## AuCu4 (I4/mmm), (110) surface, 3.8 Å film
DFT (r2SCAN) results
average nearest-neighbor distance ⟨d_NN⟩: 2.440 Å
slab thickness between the outermost nuclei: 2.275 Å
minimum interatomic distance: 2.387 Å

## Te(110) (Pm-3m), 8.9 Å slab
DFT (r2SCAN) results
average nearest-neighbor distance ⟨d_NN⟩: 3.135 Å
slab thickness between the outermost nuclei: 6.567 Å
minimum interatomic distance: 3.115 Å

## La3CoBi(100) (I4/mcm), 3.7 Å slab
DFT (r2SCAN) results
average nearest-neighbor distance ⟨d_NN⟩: 2.597 Å
slab thickness between the outermost nuclei: 1.995 Å
minimum interatomic distance: 2.360 Å

## 2H-SnS2, two-dimensional structure, number of layers: 1
r2SCAN+D3(BJ) results
average nearest-neighbor distance ⟨d_NN⟩: 2.570 Å
vertical distance between the top and bottom atoms: 2.931 Å
a: 3.656 Å

## TaNiSi (R-3m), (10-11) surface, 13.2 Å film
DFT (r2SCAN) results
average nearest-neighbor distance ⟨d_NN⟩: 2.371 Å
slab thickness between the outermost nuclei: 12.15 Å
minimum interatomic distance: 2.325 Å

## MnFe3Co(100) (Imm2), 4.8 Å slab
DFT (PBEsol) results
remark: doubtful: the cells may differ in a second way, such as a distortion that only some of them made, so their differences needn't come from the stated change
average nearest-neighbor distance ⟨d_NN⟩: 2.360 Å
slab thickness between the outermost nuclei: 4.431 Å
minimum interatomic distance: 2.303 Å

## Ti8Zn(100) (I4/mmm), 8.6 Å slab
DFT (r2SCAN) results
average nearest-neighbor distance ⟨d_NN⟩: 2.750 Å
slab thickness between the outermost nuclei: 7.110 Å
minimum interatomic distance: 2.672 Å

## Hf2N (Pnnm), (010) surface, 5.4 Å film
DFT (r2SCAN) results
average nearest-neighbor distance ⟨d_NN⟩: 2.165 Å
slab thickness between the outermost nuclei: 4.168 Å
minimum interatomic distance: 2.091 Å

## ThSi2-type USi2(100), 5.8 Å slab
DFT (r2SCAN) results
average nearest-neighbor distance ⟨d_NN⟩: 2.481 Å
slab thickness between the outermost nuclei: 4.198 Å
minimum interatomic distance: 2.306 Å

## TaOsSb, (110)-oriented film, approximately 13 Å thick, indexed in the ordered unit cell, with As on the outermost Sb sites
DFT (PBEsol) results
average nearest-neighbor distance ⟨d_NN⟩: 2.582 Å
vertical distance between the top and bottom atoms: 10.79 Å
substituent–host nearest-neighbor distance in the film: 2.612 Å

## MoFePtNi, (100)-oriented film, approximately 7 Å thick, with Ru on the outermost Fe sites
DFT (PBEsol) results
average nearest-neighbor distance ⟨d_NN⟩: 2.474 Å
vertical distance between the top and bottom atoms: 5.547 Å
substituent–host nearest-neighbor distance in the film: 2.429 Å

## Y2Zr2O7(010) (C2/m), 4.7 Å slab
hybrid DFT (HSE06) results
average nearest-neighbor distance ⟨d_NN⟩: 2.006 Å
slab thickness between the outermost nuclei: 3.294 Å
minimum interatomic distance: 1.938 Å

## Co2PtNi2Al5(101) (P4/mmm), 8.3 Å slab
DFT (PBEsol) results
average nearest-neighbor distance ⟨d_NN⟩: 2.434 Å
slab thickness between the outermost nuclei: 8.026 Å
minimum interatomic distance: 2.363 Å

## ScFeIrRh(110) (F-43m), 4.4 Å slab
DFT (PBEsol) results
average nearest-neighbor distance ⟨d_NN⟩: 2.525 Å
slab thickness between the outermost nuclei: 2.778 Å
minimum interatomic distance: 2.499 Å

## SrRhAuGa2(110) (P4/nmm), 6.5 Å slab
DFT (r2SCAN) results
average nearest-neighbor distance ⟨d_NN⟩: 2.631 Å
slab thickness between the outermost nuclei: 4.556 Å
minimum interatomic distance: 2.383 Å

## Ta2NiGe(010) (P21/m), 5.4 Å slab
DFT (r2SCAN) results
average nearest-neighbor distance ⟨d_NN⟩: 2.468 Å
slab thickness between the outermost nuclei: 4.524 Å
minimum interatomic distance: 2.402 Å

## FeCoSb4(110) (P2/m), 5.6 Å slab
DFT (PBEsol) results
average nearest-neighbor distance ⟨d_NN⟩: 2.468 Å
slab thickness between the outermost nuclei: 3.237 Å
minimum interatomic distance: 2.443 Å

## TiNiGeSi(100) (Pmn21), 5.8 Å slab
DFT (r2SCAN) results
average nearest-neighbor distance ⟨d_NN⟩: 2.421 Å
slab thickness between the outermost nuclei: 4.321 Å
minimum interatomic distance: 2.286 Å

## Sc3RhGaAl2Sn2(010) (Amm2), 6.0 Å slab
DFT (r2SCAN) results
average nearest-neighbor distance ⟨d_NN⟩: 2.688 Å
slab thickness between the outermost nuclei: 4.503 Å
minimum interatomic distance: 2.592 Å

## PuOI (P4/nmm), two-dimensional structure, 2-layer slab
rev-vdW-DF2 results
average nearest-neighbor distance ⟨d_NN⟩: 2.657 Å
vertical distance between the top and bottom atoms: 15.18 Å
mean interlayer spacing ⟨d⟩: 9.143 Å

## ordered Mg0.5Cd0.25Zn0.25S(010) (Cm), 6.0 Å slab
DFT (r2SCAN) results
average nearest-neighbor distance ⟨d_NN⟩: 2.358 Å
slab thickness between the outermost nuclei: 4.338 Å
minimum interatomic distance: 2.245 Å

## Ni3Cu2Al(0001) (P-3m1), 12.3 Å slab
DFT (r2SCAN) results
average nearest-neighbor distance ⟨d_NN⟩: 2.465 Å
slab thickness between the outermost nuclei: 10.58 Å
minimum interatomic distance: 2.447 Å

## Ti4CuGaN2(11-20) (P-6m2), 5.9 Å slab
DFT (r2SCAN) results
average nearest-neighbor distance ⟨d_NN⟩: 2.112 Å
slab thickness between the outermost nuclei: 4.464 Å
minimum interatomic distance: 1.909 Å

## Sr5Au2O8 (I4/mmm)
hybrid DFT (HSE06) results
average nearest-neighbor distance ⟨d_NN⟩: 2.196 Å
a: 8.324 Å
unit-cell parameter c: 6.543 Å
average distance between Sr and its 8 nearest neighbours: 2.664 Å

## SrGaAlSe4(101) (P4/nbm), 7.2 Å slab
hybrid DFT (HSE06) results
average nearest-neighbor distance ⟨d_NN⟩: 2.437 Å
slab thickness between the outermost nuclei: 6.660 Å
minimum interatomic distance: 2.229 Å

## ordered Mg0.2Hg0.8Te(010) (R3m), 4.6 Å slab
DFT (r2SCAN) results
average nearest-neighbor distance ⟨d_NN⟩: 2.751 Å
slab thickness between the outermost nuclei: 2.844 Å
minimum interatomic distance: 2.722 Å

## PdAuSnSb(11-20) (P3m1), 6.3 Å slab
DFT (r2SCAN) results
average nearest-neighbor distance ⟨d_NN⟩: 2.688 Å
slab thickness between the outermost nuclei: 4.387 Å
minimum interatomic distance: 2.619 Å

## IrNiCuAl(110) (F-43m), 4.1 Å slab
DFT (r2SCAN) results
average nearest-neighbor distance ⟨d_NN⟩: 2.467 Å
slab thickness between the outermost nuclei: 2.376 Å
minimum interatomic distance: 2.435 Å

## CuInSn(100) (P4/nmm), 6.7 Å slab
DFT (r2SCAN) results
average nearest-neighbor distance ⟨d_NN⟩: 2.696 Å
slab thickness between the outermost nuclei: 4.886 Å
minimum interatomic distance: 2.623 Å

## Ti2RuRh(110) (Fm-3m), 10.8 Å slab
DFT (r2SCAN) results
average nearest-neighbor distance ⟨d_NN⟩: 2.585 Å
slab thickness between the outermost nuclei: 8.877 Å
minimum interatomic distance: 2.470 Å

## PdPt2Sb2 (R-3m), (10-11) surface, 10.3 Å film
DFT (r2SCAN) results
average nearest-neighbor distance ⟨d_NN⟩: 2.610 Å
slab thickness between the outermost nuclei: 9.256 Å
minimum interatomic distance: 2.561 Å

## SrY2S3(11-20) (P-3m1), 5.9 Å slab
DFT (r2SCAN) results
average nearest-neighbor distance ⟨d_NN⟩: 2.732 Å
slab thickness between the outermost nuclei: 4.176 Å
minimum interatomic distance: 2.595 Å